Simulation summary

DFT-LDA predicts that a 2D sheet of ZrSSe in Pmn21 (thickness of 2 layers) has a mh* (harmonic average over directions) of 0.179 m0. HSE12 gives a sheet of Bi2Te3 an electron affinity χ of 3.96 eV. r²SCAN-L gives a La-for-Sr substitution (La(Sr)) in Sr2WAgO6 in C2/m (1/6 substitution) (remark: doubtful: it includes the strain energy of another functional's geometry) an energy of substitution of -2.79 eV. HSE06 hybrid DFT predicts that Sc2Ru6B in Fm-3m (remark: doubtful: it includes the strain energy of another functional's geometry) has an E_form of -0.33 eV per atom. HSE06+D3(BJ) gives a 2D sheet of rhombohedral CrI3 (thickness of 2 layers) an E_vac − E_VBM of 6.39 eV. PBEsol+DMFT gives MnFe2Al3 in P4/mmm a highest long-lived on-site d-electron moment in the paramagnetic (PM) phase of 2.121 μB and a max. d-shell μ_inst of 2.652 μB. r²SCAN+SOC gives a neutral Rh vacancy in NbRhSi in Pnma (24-atom cell, from the pure elements) (remark: doubtful: it includes the strain energy of another functional's geometry) a defect formation energy of 3.09 eV. r²SCAN+rVV10 predicts that MoMnIrSi(1 1 0) surface in F-43m (film thickness 8.4 Å) (remark: doubtful) has a WF of 4.67 eV. r2SCAN meta-GGA gives Au substituting for Hg (next to 4 Se) in Cs2Hg3Se4 in C2/m (1 in 12) a total spin magnetic moment of the cell of 1 μB and a highest spin moment of any atom of 0.199 μB. r2SCAN meta-GGA gives LaCoBC in Cc a cell volume per atom of 14.2 Å3/atom. r²SCAN+D3(BJ) gives a sheet of SnPtS2Se2 in C2/m (1 layer) (remark: doubtful) an E_vac − E_VBM of 5.87 eV. SevenNet-l3i5 (machine-learned potential) gives FeBi2F8 in C2/m a min. optical phonon freq. at Γ (imag. as negative) of 66.38 1/cm.